Simulation summary

monoclinic hafnium oxide [P21/c, No. 14], Ru in an interstitial position (Ru_i), total magnetic moment 2 μB for q = +2 and 1 μB for q = +1; DD-r2SCAN (remark: the spin is unsure; the host also self-traps holes; such barriers missed their lab check, and real ones can be far lower); classical hole capture barrier at charge +1 from the configuration coordinate diagram: 1.51 eV; Marcus barrier for valence-band hole capture by the +1 charge state: 1.46 eV